Computed values

gas-phase reaction AlEt2Cl + NH3 → AlEt2(NH2) + HCl
functional: r2SCAN-D4//PBE0-D3(BJ)
remark: not checked against measurements
reaction enthalpy at 298 K: 74.7 kJ/mol

addition channel of the gas-phase MoO2Cl2 + HI reaction leading to MoO(OH)Cl2I
functional: PBE0-D3(BJ)//ωB97X-D3(BJ)
remark: not checked against measurements
reaction enthalpy at 298 K: -5.6 kJ/mol